DFT results

| Formula | Space group | Method | Bulk modulus [GPa] |
|---|---|---|---|
| Y8C4Bi | C2/m, No. 12 | PET-OMat-S (machine-learned potential) | 73 |